Simulation summary

Ba2Ir2BGe2 (C2/m), neutral boron antisite on the iridium site (B_Ir), 28-atom cell / r2SCAN-L / density of states within about 0.4 eV of the Fermi level: 0.331 states/eV per atom